Computed values

HfV2C2 (R-3m) / MS-PBEl / density of states within about 0.2 eV of the Fermi level: 0.365 states/eV per atom
Nb2Ni7 (C2/m), shear strain of +1.5% between the [100] and [010] directions / r²SCAN / density of states within about 0.2 eV of the Fermi level: 0.723 states/eV per atom / energy relative to the unstrained cell: 0.962 meV/atom / shear stress: 1.727 GPa
ZnMg3S4 (P-43m) / MACE-MPA-0 (machine-learned potential) / longitudinal speed of sound in a polycrystal: 3.650 km/s / transverse speed of sound in a polycrystal: 2.127 km/s / elastic Debye temperature: 239.4 K
Cu3AuAg2Zn8 (Pm), at 5 GPa / GGA-PBEsol / computed band gap: 0.00 eV
KAg2PCl6 (R3), +3% isotropic strain within the (0001) plane / GGA-PBEsol (remark: doubtful) / hole mass (harmonic mean over directions): 2.620 m_e
TaV2C2 (R-3m), +0.8% isotropic strain within the (11-20) plane / GGA-PBEsol / density of states within about 0.2 eV of the Fermi level: 0.545 states/eV per atom / energy relative to the unstrained cell: 2.036 meV/atom / mean in-plane stress, positive in tension: 4.245 GPa
Ni7Si (Fm-3m) / r²SCAN / net magnetic moment: 0.45 μB/atom
Cs2Ca2PAs (I-4m2) / r²SCAN / formation energy: -1.02 eV/atom
C4H6N4O3Se2 (P-1), -1.6% biaxial strain in the (100) plane / HISS / mean electron effective mass: 2.83 m_e
ZrNbMn4 (F-43m), parallel spins / GGA-PBEsol / density of states within about 0.2 eV of the Fermi level: 1.270 states/eV per atom / spin polarisation near the Fermi level: 14.36 % / largest spin moment on one atom: 0.781 μB
Hf4TiAl3 (Fmmm), +1.5% isotropic strain within the (001) plane / r²SCAN / density of states within about 0.2 eV of the Fermi level: 0.962 states/eV per atom / energy relative to the unstrained cell: 4.281 meV/atom / mean in-plane stress, positive in tension: 2.326 GPa
GeH2ClI (Pna2_1), at 2 GPa / HSE06+D3 / volume: 21.0 Å³/atom
Ni2CuAl (P4/mmm) / HISS / elastic constant C13: 169.8 GPa / elastic constant C33: 216.2 GPa / elastic constant C44: 138.8 GPa / Poisson's ratio (Hill average): 0.315 / longitudinal speed of sound in a polycrystal: 6.042 km/s / transverse speed of sound in a polycrystal: 3.138 km/s
CrPSiO (Pmc21) / GGA-PBEsol (remark: not the ground state) / density of states within about 0.2 eV of the Fermi level: 0.452 states/eV per atom / spin polarisation near the Fermi level: -23.01 % / largest spin moment on one atom: 3.720 μB
CaLa2HfO6 (P-6m2) / AM05 / mean electron effective mass: 0.79 m_e
Cd6InSb (I4/mmm), in the unit cell of Au6InSb / HSE (remark: doubtful) / density of states within about 0.2 eV of the Fermi level: 0.294 states/eV per atom